r2SCAN gives the (100) surface of HfZrO4 (P21) a surface energy per unit area of 2.01 J m-2.
r2SCAN+rVV10 predicts that tetragonal As3Ga4Sb (I-42m, #121) has a formation energy from the elements of -0.36 eV/atom.